We ran r2SCAN+U+rVV10 shifted to the HSE06 gap on RbKMnCl6 [P312] and found that its refractive index at long wavelengths is 1.78, its electronic permittivity is 3.18, its refractive index at 589 nm is 1.92, its birefringence at long wavelengths is 0.000, its birefringence at 589 nm is 0.003 and its onset of direct absorption at 1 per μm is 2.46 eV.

When Fr3H2Br [P-3m1] is calculated with r2SCAN+rVV10, the electrons per atom (filled shells, H 1s) is 1.6, the band centre from the valence band top (filled shells, H 1s) is -0.41 eV, the electrons per atom (filled shells, Br 4p) is 5.8 and the band centre from the valence band top (filled shells, Br 4p) is -2.20 eV.